ordered In0.5Ga0.5N in #160 | PET-OMat-S (machine-learned potential) | V/N: 14 Å³/atom
ordered MgS0.25Se0.75 in #221, +1.6% uniaxial strain along [110] | PET-OMAD-S (machine-learned potential) | E_strain: 1.603 meV/atom | uniaxial tensile stress (negative in compression): 1.651 GPa
Cs2PbSe2O8 in R-3m, on the lattice of Rb2PbSe2O8 | HSE06 | calculated lowest direct band-gap energy E_dir: 5.652 eV
ordered InP0.25As0.25Sb0.5 in #121 | MACE-MPA-0 (machine-learned potential) | VRH shear modulus G: 18.80 GPa | aggregate Young's modulus Y (VRH): 49.78 GPa | elastic stiffness c11: 62.65 GPa | elastic stiffness c12: 40.56 GPa | elastic stiffness c13: 39.54 GPa | elastic stiffness c33: 60.43 GPa
ordered BaCaSi0.5Ge0.5Te4 in #6 | HSE06 | calculated lowest direct band-gap energy E_dir: 1.401 eV
LaGa6Si in #123, on the lattice of LaGa6Al | HSE06 | calculated band gap: 0.0 eV
Li2SiTeO6 in #146 | HSE06+BSE | ground-state direct-exciton binding energy: 1.393 eV | excitation energy of the lowest-lying bright excitonic state: 4.385 eV | n(589 nm) with excitonic effects: 1.915
Mg2CdAu3Zn2 in #71 | r²SCAN | electronic density of states near the Fermi level (within about 0.2 eV): 0.255 states/eV per atom